AM05 predicts that AlGaS2Te (Imm2, No. 44) (superlattice with 1/1 periodicity) has a formation energy of -0.74 eV per atom.

r2SCAN gives CoNiGa2 (P4/mmm) (4 + 4 superlattice) a calculated band gap of 0.00 eV.